Formula & Case & Functional & Remark & Solution energy (corundum and H2O consumed, monoclinic HfO2 formed) [eV per Al] \\
\hline
unsupported 6-cation-layer (111) slab cleaved from ferroelectric o-HfO2 (Pca21) & polar axis c, with 1 × (OH⁻ added on the positive face and H⁺ added on the negative face), doped with 1 Al for Hf and 1 interstitial H per 45 Å² cell, dopants in the outermost cation layer at the polarization's negative face & r²SCAN on r²SCAN+rVV10 geometries & not checked against measurements; includes a lasting rearrangement of the host & -0.185 \\